Simulation summary

compound & space group & system & method & remark & result \\
\hline
Ba3Ge4 & Immm & (010) surface, 10.0 Å film & DFT-PBEsol & - & workfunction 3.07 eV \\
KNa₂LaCl₆ & R3, rhombohedral & neutral chlorine vacancy (VCl) (site 2 of 2), 30-atom supercell & DFT-r2SCAN & - & mean outward NN displacement Δr around the defect -0.053 Å; largest displacement magnitude among host-lattice atoms 0.206 Å \\
Mo₆CoAg & Pm3̄, cubic & platinum replacing silver (PtAg), 1 in every 4 substituted & DFT-HSE06 & doubtful & substitution energy -2.49 eV \\
In₆Al₂P₅As₃ & P1, triclinic & neutral phosphorus vacancy (VP) (site 3 of 5), pure-element reservoirs, 32-atom supercell & TM & doubtful: it includes the strain energy of another functional's geometry & ΔEf 2.38 eV \\
CaIr₂SiGe & P4/nmm, tetragonal & neutral iridium on the germanium site (IrGe), pure-element reservoirs, 30-atom supercell & SG4 & doubtful: it includes the strain energy of another functional's geometry & ΔEf 1.32 eV \\
Ba₂Pd₃In & R3̄m, rhombohedral & neutral indium on the barium site (InBa), pure-element reservoirs, 24-atom supercell & DFT (LDA) & doubtful: it includes the strain energy of another functional's geometry & ΔEf 0.63 eV \\
PtNi₆Zn₂ & C2/m, monoclinic & (100)-oriented surface, t_film = 15.1 Å & BEEF-vdW & - & workfunction 4.58 eV \\
wurtzite manganese(II) telluride & - & (112̄0)-oriented surface, t_film = 6.6 Å & DFT-r2SCAN & not the ground state & electron affinity (EA) 4.19 eV \\